Simulation summary

formula	symmetry	system	experiment	method	result
cubic cesium lead bromide	-	-	a = 5.874 Å (perovskite, high-temperature form); CsPbBr3 (orthorhombic, Pnma): density = 4.87 g/cm³ (300 K)	r²SCAN	volumetric mass density 4.609 g cm⁻³; average nearest-neighbor distance 3.213 Å; a 5.934 Å; mean Pb-site bond distance (CN = 6) 2.967 Å
AgCu2Al3	Fmm2	-	-	r²SCAN	volumetric mass density 5.932 g cm⁻³; average nearest-neighbor distance 2.503 Å; a 4.727 Å; lattice parameter b 8.898 Å; lattice constant c 8.411 Å; mean Ag-site bond distance (CN = 13) 2.884 Å
monoclinic AgCu7O4	P2/m, No. 10	-	-	r²SCAN	volumetric mass density 6.341 g cm⁻³; average nearest-neighbor distance 1.864 Å; a 4.343 Å; lattice parameter b 5.823 Å; mean Ag-site bond distance (CN = 2) 2.170 Å
tetragonal CdSe2Sn	P-4m2, No. 115	-	-	PBEsol	volumetric mass density 4.963 g cm⁻³; average nearest-neighbor distance 2.715 Å; a 4.449 Å; lattice constant c 6.578 Å; mean Sn-site bond distance (CN = 4) 2.880 Å
1T-FeCl2	P-3m1	-	FeCl2 (CdCl2 type, R-3m): density = 3.16 g/cm³ (artificial material)	r2SCAN+rVV10	volumetric mass density 3.433 g cm⁻³; average nearest-neighbor distance 2.450 Å; a 3.498 Å; lattice constant c 5.787 Å; mean Cl-site bond distance (CN = 3) 2.450 Å
trigonal titanium dioxide (TiO2)	P3221, No. 154	-	TiO2 (phase not stated): density = 4.26 g/cm³ (theoretical density)	LDA	volumetric mass density 2.294 g cm⁻³; average nearest-neighbor distance 1.796 Å; a 5.668 Å; lattice constant c 6.235 Å; mean Ti-site bond distance (CN = 4) 1.796 Å
monoclinic ordered NbAs0.5P0.5	Pc, No. 7	-	-	r²SCAN	volumetric mass density 7.231 g cm⁻³; average nearest-neighbor distance 2.565 Å
L10 CoPd	-	↑↓↑↓ spin stacking of (110) planes	-	PBE	volumetric mass density 10.35 g cm⁻³; average nearest-neighbor distance 2.641 Å
trigonal Ge2Te5Y2	P-3m1, No. 164	-	-	rev-vdW-DF2	volumetric mass density 5.739 g cm⁻³; average nearest-neighbor distance 2.991 Å; a 4.297 Å; lattice constant c 17.39 Å; mean Y-site bond distance (CN = 6) 3.087 Å
orthorhombic Al6As2InN5	Imm2, No. 44	-	-	PBEsol	volumetric mass density 4.263 g cm⁻³; average nearest-neighbor distance 2.008 Å; a 3.287 Å; lattice parameter b 3.433 Å; lattice constant c 34.28 Å; mean N-site bond distance (CN = 4) 1.959 Å
fcc silver	-	-	density = 10.5 g/cm³ (cubic close-packed), a = 4.08 Å (cubic, 300 K)	PBEsol	volumetric mass density 10.75 g cm⁻³; a 4.055 Å
rhombohedral AgLuS2	R-3m, No. 166	-	-	PBEsol	volumetric mass density 7.300 g cm⁻³; average nearest-neighbor distance 2.690 Å; a 3.891 Å; lattice constant c 18.06 Å; mean Ag-site bond distance (CN = 6) 2.734 Å
tetragonal Ge2MgO6Sn3	P4mm, No. 99	-	-	rev-vdW-DF2	volumetric mass density 5.137 g cm⁻³; average nearest-neighbor distance 2.124 Å; a 3.791 Å; lattice constant c 13.98 Å; mean Ge-site bond distance (CN = 4) 2.128 Å
tetragonal BGaP2	P-4m2, No. 115	-	-	r²SCAN	volumetric mass density 3.781 g cm⁻³; average nearest-neighbor distance 2.113 Å; a 3.488 Å; lattice constant c 5.144 Å; mean Ga-site bond distance (CN = 4) 2.292 Å
MgCdZn2O4	P3m1	P3m1 order with 30% unlike pairs	-	PBEsol	volumetric mass density 5.345 g cm⁻³; average nearest-neighbor distance 1.991 Å; a 3.312 Å; lattice constant c 21.68 Å
bcc cobalt	-	-	a = 2.82 Å (bcc); Co (hcp, P63/mmc): density = 8.8 g/cm³ (298 K)	PBEsol	volumetric mass density 9.185 g cm⁻³; average nearest-neighbor distance 2.401 Å; a 2.772 Å; mean Co-site bond distance (CN = 8) 2.401 Å
monoclinic NbO5Ta	Cm, No. 8	-	-	PBEsol	volumetric mass density 6.068 g cm⁻³; average nearest-neighbor distance 1.878 Å
trigonal Ge2O5SnZn	P3m1, No. 156	-	-	rev-vdW-DF2	volumetric mass density 5.053 g cm⁻³; average nearest-neighbor distance 2.034 Å; a 3.207 Å; lattice constant c 15.10 Å; mean Zn-site bond distance (CN = 3) 1.854 Å
tetragonal CdO2Sn	P4mm, No. 99	-	-	rVV10	volumetric mass density 6.091 g cm⁻³; average nearest-neighbor distance 2.245 Å; a 4.030 Å; lattice constant c 4.417 Å; mean Cd-site bond distance (CN = 4) 2.244 Å
rhombohedral Al3Fe3O4Se4	R3m, No. 160	-	-	PBE	volumetric mass density 5.145 g cm⁻³; average nearest-neighbor distance 2.093 Å; a 6.342 Å; lattice constant c 17.47 Å; mean Se-site bond distance (CN = 4) 2.462 Å
rhombohedral ordered Sc0.8Al0.2N	R-3m, No. 166	-	-	PBEsol	volumetric mass density 4.345 g cm⁻³; average nearest-neighbor distance 2.186 Å; a 3.109 Å; lattice constant c 37.90 Å; mean Al-site bond distance (CN = 6) 2.118 Å
rhombohedral ordered Cd0.5Mg0.5Te	R3m, No. 160	-	-	PBEsol	volumetric mass density 4.814 g cm⁻³; average nearest-neighbor distance 2.794 Å; a 4.578 Å; lattice constant c 22.34 Å; mean Mg-site bond distance (CN = 4) 2.788 Å
monoclinic HfSi6TaTi	P2, No. 3	-	-	PBEsol	volumetric mass density 7.229 g cm⁻³; average nearest-neighbor distance 2.580 Å; a 4.777 Å; lattice parameter b 6.648 Å; lattice constant c 4.792 Å; ∠(a, c) of the conventional cell 119.7 deg
monoclinic S2Se5Sn8Te	Pm, No. 6	-	-	rev-vdW-DF2	volumetric mass density 5.844 g cm⁻³; average nearest-neighbor distance 2.756 Å; a 8.956 Å; lattice parameter b 4.188 Å; lattice constant c 11.64 Å; ∠(a, c) of the conventional cell 90.06 deg
tetragonal CrMoO6	P4mm, No. 99	-	-	PBE	volumetric mass density 3.362 g cm⁻³; average nearest-neighbor distance 1.713 Å; a 5.069 Å; mean Cr-site bond distance (CN = 5) 1.750 Å
Ta2HfNbCo6Ge2	P3m1	-	-	PBE	volumetric mass density 11.65 g cm⁻³; average nearest-neighbor distance 2.517 Å; a 4.926 Å; lattice constant c 7.681 Å; mean Ge-site bond distance (CN = 6) 2.415 Å
monoclinic GeIrNi3Si3	Pm, No. 6	-	-	PBEsol	volumetric mass density 8.519 g cm⁻³; average nearest-neighbor distance 2.316 Å; a 5.241 Å; lattice parameter b 3.364 Å; lattice constant c 5.805 Å; ∠(a, c) of the conventional cell 90.04 deg
monoclinic C4CrMoW2	Cm, No. 8	-	-	r²SCAN	volumetric mass density 11.76 g cm⁻³; average nearest-neighbor distance 2.141 Å; a 5.763 Å; lattice parameter b 11.13 Å; lattice constant c 5.741 Å; ∠(a, c) of the conventional cell 120.1 deg
trigonal SSe2TeZn4	P3m1, No. 156	-	-	PBE	volumetric mass density 4.973 g cm⁻³; average nearest-neighbor distance 2.463 Å; a 4.082 Å; lattice constant c 13.40 Å; mean Zn-site bond distance (CN = 4) 2.507 Å
monoclinic InSn	C2/m, No. 12	-	-	PBEsol	volumetric mass density 7.430 g cm⁻³; average nearest-neighbor distance 3.289 Å; a 5.788 Å; lattice parameter b 3.369 Å; lattice constant c 5.650 Å; ∠(a, c) of the conventional cell 108.7 deg
monoclinic Hf2In2O7	C2/m, No. 12	-	-	PBE	volumetric mass density 6.792 g cm⁻³; average nearest-neighbor distance 2.001 Å; a 6.798 Å; lattice parameter b 9.232 Å; lattice constant c 5.530 Å; ∠(a, c) of the conventional cell 100.2 deg
orthorhombic Al8Cu2PtRu	C222, No. 21	-	-	PBE	volumetric mass density 5.693 g cm⁻³; average nearest-neighbor distance 2.562 Å; a 5.061 Å; lattice parameter b 8.562 Å; lattice constant c 8.603 Å; mean Ru-site bond distance (CN = 10) 2.565 Å